When Sc2GaN3 [P-3m1] (+1% biaxial strain in the (0001) plane) is calculated with PBEsol, the energy relative to the unstrained cell is 3.052 meV/atom and the mean in-plane stress, positive in tension is 4.891 GPa.